Calculated properties

| crystal | symmetry | case | method | conduction band minimum below the vacuum level [eV] |
|---|---|---|---|---|
| AlIn2As2Sb | I-4m2, tetragonal | (100) surface, 6.5 Å thick | r²SCAN | 4.60 |
| CoCaF4 | I4_1/a, tetragonal | (001) surface, 10.9 Å thick | r²SCAN | 3.59 |
| SnCs2Cl2At2 | I4/mmm, tetragonal | (100) surface, 13.9 Å thick | HSE | 2.65 |
| tetragonal InAgSe2 | - | (110) surface, 6.4 Å thick | WC | 4.33 |